Simulation summary

1. P2O3 (space group Fdd2): r2SCAN lowest optical phonon at the zone centre (negative if imaginary) 47.83 cm⁻¹, mean electronic relative permittivity 2.781, long-wavelength refractive index (mean over directions) 1.668